DFT results

| formula | symmetry | theory | result |
|---|---|---|---|
| LaPdAu2 | Cmcm | r2SCAN | interband ε2 averaged over 800–2500 nm 31 |
| Ca2RuGa2 | Immm | r2SCAN | shortest Ru–Ga bond length 2.49 angstrom; shortest Ca–Ga bond length 3.13 angstrom |